Task: estimate the r2SCAN+rVV10 result for a (010)-oriented surface of CoNiSi2 (space group Pmc21, No. 26) (17.3 Å film) (remark: doubtful: it includes the strain energy of another functional's geometry).
Answer: surface energy 3.52 J/m2

Task: estimate the BLYP result for a (010)-oriented surface of C3Si2W (space group Imm2, No. 44) (9.6 Å film) (remark: doubtful: it includes the strain energy of another functional's geometry).
Answer: surface energy 1.43 J/m2

Task: estimate the DFT-PBEsol result for the (11-20) surface of Ag2AuIn (space group P3m1) (6.0 Å film).
Answer: surface energy 0.76 J/m2

Q: What does PBEsol+SOC give for a (110)-oriented surface of BaCrF8Sr2 (space group P-1, No. 2) (3.5 Å film) (remark: doubtful: it includes the strain energy of another functional's geometry)?
A: The surface energy is 0.33 J/m2.

Task: estimate the vdW-DF3-opt1 result for a (10-10)-oriented surface of OSc2Zr (space group P63/mmc, No. 194) (5.4 Å film) (remark: doubtful: it includes the strain energy of another functional's geometry).
Answer: surface energy 1.71 J/m2

Task: estimate the DFT-r2SCAN result for a (11-20)-oriented surface of La2MgNbO6 (space group R-3, No. 148) (11.4 Å film).
Answer: surface energy 0.94 J/m2

Q: What does DFT-r2SCAN give for the (11-20) surface of Ba2Pt6GaAs (space group R-3m) (10.0 Å film)?
A: The surface energy is 0.97 J/m2.

Q: What does PET-OMat-S (machine-learned potential) give for a (001)-oriented surface of CoHf2Ni6 (space group C2/m, No. 12) (5.9 Å film)?
A: The surface energy is 2.20 J/m2.

Q: What does DFT-r2SCAN give for a (010)-oriented surface of O7Sc2Zr2 (space group C2/m, No. 12) (13.3 Å film)?
A: The surface energy is 1.17 J/m2.

Task: estimate the PET-OMat-S (machine-learned potential) result for a (010)-oriented surface of Pb3SSe3Sn (space group Cm, No. 8) (4.2 Å film).
Answer: surface energy 0.16 J/m2

Task: estimate the DFT-r2SCAN result for a (010)-oriented surface of CdTe (space group Pbca, No. 61) (9.2 Å film).
Answer: surface energy 0.17 J/m2

Q: What does r2SCAN+SOC give for a (100)-oriented surface of BiSbSrZn (space group I4/mmm, No. 139) (6.7 Å film) (remark: doubtful: it includes the strain energy of another functional's geometry)?
A: The surface energy is 0.57 J/m2.

Q: What does BEEF-vdW give for a (11-20)-oriented surface of F6SrZn2 (space group P-31m, No. 162) (10.6 Å film) (remark: doubtful: it includes the strain energy of another functional's geometry)?
A: The surface energy is 0.54 J/m2.

Q: What does PET-OMAD-S (machine-learned potential) give for the (110) surface of FeB-type TiSi (space group Pnma) (4.7 Å film)?
A: The surface energy is 1.99 J/m2.

Q: What does BEEF-vdW give for a (10-10)-oriented surface of NiRh2Zn3 (space group P-3m1, No. 164) (3.6 Å film) (remark: doubtful: it includes the strain energy of another functional's geometry)?
A: The surface energy is 1.72 J/m2.

Task: estimate the DFT (LDA) result for a (110)-oriented surface of AlNbRh2 (space group P4/mmm, No. 123) (8.1 Å film) (remark: doubtful: it includes the strain energy of another functional's geometry).
Answer: surface energy 2.69 J/m2